First-principles data

- ordered W$_{0.5}$Mo$_{0.5}$N$_2$ (F$\bar{4}$3m): DFT-r2SCAN atomic volume 25.5 A^3/atom
- Mn$_5$Al$_2$Si$_3$ (P2$_1$): DFT-r2SCAN atomic volume 12.7 A^3/atom
- LiSr$_3$Ni$_2$N$_3$ (Cccm): DFT-r2SCAN atomic volume 17.2 A^3/atom
- Mn$_3$FePt$_2$ (Cmmm): DFT-r2SCAN atomic volume 14.1 A^3/atom